Simulation summary

When K₂NbBiO₆ in R3 is calculated with PBE, the calculated E_gap is 1.34 eV.

We ran LAK on Ru₂CTe in Pmn2₁ (+1.6% isotropic strain within the (001) plane) and found that its calculated E_gap is 0.00 eV.

When InGaNAs in R3m (-1% isotropic strain within the (11-20) plane) is calculated with LDA, the calculated E_gap is 0.00 eV.

When CuInS₂ in P3m1 (with the lattice vectors of CuInSe₂) is calculated with HSE06+D3(BJ), the calculated E_gap is 0.00 eV. When unstrained CuInS2 (I-42d) is measured, the band gap is 1.53 eV (bulk).

When In₃AlP₂Sb₂ in Amm2 is calculated with PBE+D3(BJ) (remark: doubtful: the gap is so narrow that the bands may be crossed or inverted), the calculated E_gap is 0.12 eV.

We ran LDA on Sb₂Sc₂Se₃Te₃ in Pm and found that its calculated E_gap is 0.15 eV.

We ran PBE+D3(BJ) on α-quartz SiO₂ in P3₁21 (-1.5% isotropic strain within the (0001) plane) and found that its calculated E_gap is 5.94 eV. Measurements on unstrained SiO2 (quartz, P3121) find a band gap of 9.0 eV (approximate).

We ran SCAN on rutile HfO2 in P42/mnm and found that its calculated E_gap is 4.44 eV. Experiment gives HfO2 (phase not stated) a band gap of 5.6 eV (approximate, gate dielectric).

We ran HSE06@PBE on Na₂OsO₄ in P-62m (-3.6% isotropic strain within the (0001) plane) and found that its calculated E_gap is 1.69 eV.

When TiTaNb2N4 in R-3m is calculated with PBEsol, the calculated E_gap is 0.00 eV.

We ran HSE06@PBE on Al4N3F3 in C2 (+2% biaxial strain in the (001) plane) and found that its calculated E_gap is 4.12 eV.

When InGaScAlO₆ in Cm is calculated with PBE, the calculated E_gap is 2.93 eV.